We ran r2SCAN on a Zn atom (bonded to 3 O at 1.89 Å) in InGaZnO4 in a low-density amorphous state at 5.24 g/cm³ (pristine structure from quench run 4) (remark: such values missed their lab check; a learned potential made the glass) and found that its nuclear quadrupole coupling constant C_Q of ⁶⁷Zn is 55.9 MHz and its asymmetry parameter η of the electric field gradient tensor is 0.06. We ran transition-state theory on ωB97M-V//r2SCAN+rVV10 on the reaction OH* + EtSH → SEt* + H2O (surface group's replacement) on amorphous SiO2 with 4.1 OH groups per square nanometer (1.45 nm² surface cell) (remark: not checked against measurements; one patch of a glass that a learned potential made) and found that its common logarithm of the rate constant in s⁻¹ for the adsorbed reactant to cross the barrier at 300 °C is -5.6 and its common logarithm of the rate constant in s⁻¹ for the adsorbed reactant to cross the barrier at 400 °C is -3.0.